With r2SCAN+D3(BJ), we obtain for W4S3Se4Te (Cm) (-0.8% axial strain in the [010] direction) (remark: doubtful) a mean electron effective mass of 0.52 electron masses.
Calculations on ZnCd3S4 (Cm) with PET-OMAD-S (machine-learned potential) yield a formation energy of -0.67 eV per atom.
Calculations on GeSiC2 (R3m) (+1% biaxial strain in (11-20), no Poisson relaxation) with DFT (PBEsol) yield a mean distance to the nearest neighbour of 1.917 Å, a shortest distance from Ge to its first shell of neighbours of 1.957 Å and a longest distance from Ge to its first shell of neighbours of 2.007 Å.
Calculations on LaCuOSe (P4/nmm) with DFT (PBEsol) (remark: doubtful) yield a static dielectric constant of 19.4.
Calculations on diplatinum silicide (P63/mmc) (at a pressure of 20 GPa) with DFT-LDA yield a density of states within about 0.2 eV of the Fermi level of 0.435 states/eV per atom.
With PW91, we obtain for a 2D sheet of ScTeCl (uniaxially strained by -1% along a shortest lattice vector) a calculated smallest direct gap of 2.129 eV.
With DFT (PBEsol), we obtain for PdLa2O4 (I4/mmm) (lattice parameters set to La2CuO4 values) (remark: doubtful) a density of states within about 0.2 eV of the Fermi level of 0.305 states/eV per atom.
Calculations on AgInAu4 (R3) (+2% biaxial strain in (0001), no Poisson relaxation) with DFT (PBEsol) (remark: doubtful) yield an energy relative to the unstrained cell of 12.95 meV/atom.
With r2SCAN meta-GGA, we obtain for ZnPtTaSc (P4mm) a lattice constant a of 3.273 Å, a lattice constant c of 6.387 Å, a density of 11.80 g/cm³ and a mean distance to the nearest neighbour of 2.787 Å.
Calculations on Cd2SrSi2 (P-3m1) with r2SCAN meta-GGA yield a density of states within about 0.2 eV of the Fermi level of 0.621 states/eV per atom.
Calculations on HgMgS2 (R3m) (-2.4% axial strain in the [11-20] direction) with DFT-LDA yield a volume of 23.2 Å³ per atom.
With r2SCAN meta-GGA, we obtain for Os2Hf (P63/mmc) (+1.5% axial strain in the [11-20] direction) a density of states within about 0.4 eV of the Fermi level of 0.840 states/eV per atom, an energy relative to the unstrained cell of 3.651 meV/atom and a uniaxial stress, positive in tension of 4.535 GPa.
With DFT (PBEsol), we obtain for TaTiSn2O6 (Pmm2) (+2% (001) biaxial strain) a density of states within about 0.2 eV of the Fermi level of 0.349 states/eV per atom, an energy relative to the unstrained cell of 9.441 meV/atom and a mean in-plane stress, positive in tension of 6.064 GPa.
With CHGNet 0.3.0 (machine-learned potential), we obtain for Fe3Mn3Ge2 (P-6m2) (uniaxial ε_[0001] = -4.5%, ε⊥ = 0) an energy relative to the unstrained cell of 11.17 meV/atom and a uniaxial stress, positive in tension of -7.056 GPa.
With DFT (PBE), we obtain for Al2YLaO6 (R32) (-1.6% (0001) biaxial strain) a strain normal to the (0001) plane of 0.791 %.
Calculations on Pb2HfTiO6 (Amm2) with DFT (PBEsol) yield a volume of 13.3 Å³ per atom.